Computed values

cleavage of hydrogen from surface-bound CH2NH2, with CH2NH and H both staying adsorbed, on NiAl(100) terminated by aluminum | harmonic transition-state theory on r²SCAN+rVV10//rev-vdW-DF2 (remark: the same calculation in rev-vdW-DF2 missed its lab check on barriers) | log10(k_f/s⁻¹) at 200 °C 4.0 | log10(k_f/s⁻¹) at 300 °C 5.6 | log10(k_f/s⁻¹) at 400 °C 6.8 | lg(k_rev/s⁻¹) at 300 °C, site-normalised, unit coverages 0.4
surface reaction CH3OH* → CH3O* + H* over Ir(211) in the presence of 1.6 adsorbed acac groups per nm², 1.82 nm² cell, acac: acetylacetonate | harmonic transition-state theory on optB88-vdW//rev-vdW-DF2 (remark: the same calculation in rev-vdW-DF2 missed its lab check on clean surfaces' barriers; the layer has a lower arrangement that the search missed; the barrier may be too high, as the path starts above the reactants' lowest state; the search may have missed a lower arrangement of the layer) | log10(k_f/s⁻¹) at 200 °C 5.6 | log10(k_f/s⁻¹) at 300 °C 6.9 | log10(k_f/s⁻¹) at 400 °C 7.9 | lg(k_rev/s⁻¹) at 300 °C, site-normalised, unit coverages 1.5
RhCl(CO)2* dissociation into RhCl(CO)* and CO* on Cl-precovered Rh(211) (5.6 Cl/nm²), surface cell area 1.07 nm² | harmonic transition-state theory on r²SCAN+rVV10//rev-vdW-DF2 (remark: the same calculation in rev-vdW-DF2 missed its lab check on clean surfaces' barriers; the layer rearranges into a higher form than its reference, and a lower one may exist; the slab's lower magnetic state isn't used; may be too fast, as any rise to the separated fragments isn't counted) | log10(k_f/s⁻¹) at 200 °C 9.1 | log10(k_f/s⁻¹) at 300 °C 9.7 | log10(k_f/s⁻¹) at 400 °C 10.1
N2H4* → NH2NH* + H* on Ru(0001) already carrying 5.9 × 10¹⁴ C2H5/cm², surface cell area 1.02 nm² | harmonic transition-state theory on optB88-vdW//rev-vdW-DF2 (remark: the same calculation in rev-vdW-DF2 missed its lab check on clean surfaces' barriers) | log10(k_f/s⁻¹) at 200 °C 8.8 | log10(k_f/s⁻¹) at 300 °C 9.6 | log10(k_f/s⁻¹) at 400 °C 10.2 | lg(k_rev/s⁻¹) at 300 °C, site-normalised, unit coverages 0.9
reaction AlH(Cp)* → AlH* + (Cp)* on Al/Ru-terminated RuAl(110) | harmonic transition-state theory on RPBE//rev-vdW-DF2 (remark: an adsorbate's ring lies on the surface, and has nearly left its metal) | log10(k_f/s⁻¹) at 200 °C 9.2 | log10(k_f/s⁻¹) at 300 °C 10.1 | log10(k_f/s⁻¹) at 400 °C 10.7
the reaction Mo((CH3)3CN)2(N(CH3)2)2* → Mo((CH3)3CN)2(N(CH3)2)* + N(CH3)2* on Mo(110) precovered with 5.7 CH3 per nm², 1.75 nm² cell | harmonic transition-state theory on r²SCAN+rVV10//rev-vdW-DF2 (remark: the same calculation in rev-vdW-DF2 missed its lab check on clean surfaces' barriers; the saddle has no imaginary mode on a rigid slab; getting through the layer probably has a higher barrier; may be too fast, as any rise to the separated fragments isn't counted) | log10(k_f/s⁻¹) at 200 °C 3.6 | log10(k_f/s⁻¹) at 300 °C 4.0 | log10(k_f/s⁻¹) at 400 °C 4.2 | log10 of the reactive sticking probability at 300 °C, assuming no blocking by the layer -6.9
CH3CCHC* → CH2CCHC* + H* on Al/Cu-terminated θ-CuAl2(101) | harmonic transition-state theory on rev-vdW-DF2 (remark: this method missed its lab check on barriers) | log10(k_f/s⁻¹) at 200 °C -1.5 | log10(k_f/s⁻¹) at 300 °C 1.0 | log10(k_f/s⁻¹) at 400 °C 2.8 | lg(k_rev/s⁻¹) at 300 °C, site-normalised, unit coverages 6.3
reaction Ni(CH2CHCH2)(Cp)* + H* → Ni(Cp)* + CH3CHCH2* on Ni-terminated δ-Ni2Si(100) (axes b < a < c) | harmonic transition-state theory on optB88-vdW//rev-vdW-DF2 (remark: the same calculation in rev-vdW-DF2 missed its lab check on barriers; an adsorbate's ring lies on the surface, and has nearly left its metal; only an estimate, as no saddle converged) | log10 of the forward rate constant in s⁻¹ at 200 °C, per site at unit coverages 6.1 | log10 of the forward rate constant in s⁻¹ at 300 °C, per site at unit coverages 7.4 | log10 of the forward rate constant in s⁻¹ at 400 °C, per site at unit coverages 8.3